Computed values

- rhombohedral AlNiO6Pr2 (R-3): optB88-vdW+U+SOC (remark: doubtful: it includes the strain energy of another functional's geometry) energy of mixing ΔE_mix (reference states: PrNiO3 and PrAlO3, both in space group R-3c) 95.53 meV per atom